We ran ωB97M-V/SMD//B3LYP-D4 on the aqueous cleavage of the Si-C bond of Si(OH)₃-C₆H₅ (a cluster model of a low-k film, as made or after a plasma) by OH⁻ (explicit solvation by 3 further H2O, 1 mol dm⁻³ etchant, by an associative mechanism) (remark: this method missed its lab check) and found that its electronic complexation energy (reactant complex minus separated reactants) is -79.7 kJ mol⁻¹, its electronic energy of TS1 (Si–O bond formation) relative to the isolated reactants is -38.2 kJ mol⁻¹, its electronic energy of INT (adduct) relative to infinitely separated reactants is -62.2 kJ mol⁻¹, its electronic energy ΔE_el of the second TS (H transfer with rupture of the Si–C bond) referenced to the infinitely separated reactants is 24.7 kJ mol⁻¹ and its electronic energy of the product complex relative to the isolated reactants is -172.5 kJ mol⁻¹.
When the surface reaction Ni(CH₂CHCH₂)₂_ad → Ni(CH₂CHCH₂)(CH₂CHCH)_ad + H_ad on Si-terminated NiSi₂(111) in the presence of 7.8 coadsorbed Cl per nm² (in-plane cell area 1.15 nm²) is calculated with optB88-vdW//rev-vdW-DF2 (remark: the same calculation in rev-vdW-DF2 missed its lab check on clean surfaces' barriers; the surface itself rearranges; the layer rearranges into a higher form than its reference, and a lower one may exist), the E_a,app (from the gas-phase reactant) is 1.43 eV.